Computed values

YZrCo4 [F-43m]
functional: DFT-r2SCAN
real part of the relative permittivity at 633 nm: 2.1
imaginary part of the dielectric function at 633 nm: 31

NaScAs2O7 [C2]
functional: DFT-r2SCAN
avg. Bader charge (Na): 0.90 e
avg. Bader charge (Sc): 2.20 e
avg. Bader charge (As): 2.88 e
avg. Bader charge (O): -1.27 e

trigonal CrNiSb2 [P-3m1]
functional: DFT-r2SCAN
formation enthalpy: -0.16 eV atom⁻¹

YIn2 [Imma]
functional: DFT-r2SCAN
avg. Bader charge (Y): 1.49 e
avg. Bader charge (In): -0.75 e

hexagonal NbPtGa [P63/mmc]
functional: DFT-r2SCAN
R at λ = 450 nm: 54 %
R at λ = 550 nm: 55 %
R at λ = 633 nm: 57 %
R at λ = 650 nm: 58 %

FeRuAl2 [P2/m]
functional: DFT-r2SCAN
shear modulus: 97.7 GPa
Young's modulus: 244 GPa
Poisson's ratio: 0.25
calculated density: 6.72 g/cc
K: 159 GPa
universal anisotropy factor AU: 0.36

monoclinic C8H6CuN8 [C2/c]
functional: r2SCAN+rVV10
H 1s orbital occupancy per atom: 0.4
DOS-weighted average of E − E_VBM over occupied H 1s states: -7.14 eV

orthorhombic CuAu3In [Pmmn]
functional: DFT-r2SCAN
ρλ along the worst axis: 14.3 ×10⁻¹⁶ Ω m²

monoclinic PdSnSe4 [C2/m]
functional: r2SCAN+rVV10
conduction-band effective mass: 0.52 m₀

La2Pd3CuSi4 [P-4m2]
functional: DFT-r2SCAN
La 5d orbital occupancy per atom: 2.3
occupied La 5d band center relative to the Fermi level: -2.61 eV
La 4f orbital occupancy per atom: 0.2
occupied La 4f band center relative to the Fermi level: -2.01 eV
Pd 4d orbital occupancy per atom: 9.2
occupied Pd 4d band center relative to the Fermi level: -4.07 eV

tetragonal La2YFeSn [P4/mmm]
functional: DFT-r2SCAN
elastic stiffness C11: 103 GPa
elastic stiffness C12: 33.8 GPa
elastic stiffness C13: 34.8 GPa
elastic stiffness C33: 102 GPa
elastic stiffness C44: 43.0 GPa
elastic stiffness C66: 33.7 GPa

tetragonal NiPt3 [I4/mmm]
functional: DFT-r2SCAN
calculated band-gap energy (incl. SOC): 0.00 eV

Ni3Zn2Ga [P4/mmm]
functional: DFT-r2SCAN
average volume of nickel atoms by Bader partitioning: 12.0 Å³
average volume of zinc atoms by Bader partitioning: 11.3 Å³
average volume of gallium atoms by Bader partitioning: 11.5 Å³

orthorhombic BaRh [Cmcm]
functional: DFT-r2SCAN
Ba 5d PDOS at EF (states/eV/Ba atom): 0.29
Rh 4d PDOS at EF (states/eV/Rh atom): 0.71

monoclinic NdCuMgSe3 [P21/m]
functional: DFT-r2SCAN
formation enthalpy: -1.45 eV atom⁻¹

monoclinic Ta2Nb2C3 [C2/m]
functional: DFT-r2SCAN
free-carrier plasma energy without interband screening: 4.27 eV
smallest principal Drude plasma energy ħω_p: 4.04 eV
lowest bulk plasmon energy: 23.48 eV
solar absorptivity of the opaque material: 45 %
daylight transmittance of a 10 nm film: 21 %
width of the hyperbolic region: 0.00 eV

tetragonal Rh2InSn [P4/mmm]
functional: DFT-r2SCAN
Rh 4d PDOS at EF (states/eV/Rh atom): 0.53
In 5s PDOS at EF (states/eV/In atom): 0.11
In 5p PDOS at EF (states/eV/In atom): 0.16
Sn 5s PDOS at EF (states/eV/Sn atom): 0.10
Sn 5p PDOS at EF (states/eV/Sn atom): 0.26

tetragonal Sr4BiSbO [I4mm]
functional: r2SCAN+rVV10
avg. Bader charge (Sr): 1.41 e
avg. Bader charge (Bi): -2.04 e
avg. Bader charge (Sb): -2.05 e
avg. Bader charge (O): -1.55 e

triclinic RbBa2MnCl8 [P-1]
functional: r2SCAN+U+rVV10
Mn magnetic moment: 3.78 μB

Li4PbTiO6 [C2]
functional: DFT-r2SCAN
average volume of lithium atoms by Bader partitioning: 3.1 Å³
average volume of lead atoms by Bader partitioning: 13.2 Å³
average volume of titanium atoms by Bader partitioning: 6.8 Å³
average volume of oxygen atoms by Bader partitioning: 14.4 Å³

trigonal ordered Cs1.5Rb0.5MgBr4 [P-3m1]
functional: DFT-HSE06
calculated lowest direct bandgap: 5.36 eV
calculated band-gap energy (incl. SOC): 5.19 eV
calculated Eg^dir (with SOC): 5.19 eV

monoclinic CsRb2BAs2 [C2/c]
functional: r2SCAN+rVV10 shifted to the HSE06 gap
long-wavelength limit of the optical refractive index n∞: 2.22
electronic contribution to the dielectric constant: 4.91
RI at 589 nm: 2.52
zero-frequency electronic birefringence Δn(0): 0.628
birefringence (λ = 589 nm): 1.055
threshold energy for direct absorption of 1 per micrometer: 2.57 eV

tetragonal SrLa2Pt2 [P4/mbm]
functional: DFT-r2SCAN
Sr 4d PDOS at EF (states/eV/Sr atom): 0.75
La 5d PDOS at EF (states/eV/La atom): 0.98
La 4f PDOS at EF (states/eV/La atom): 0.13
Pt 5d PDOS at EF (states/eV/Pt atom): 0.13

rhombohedral Mg9Si5 [R-3c]
functional: DFT-HSE06
calculated VBM–CBM gap: 0.00 eV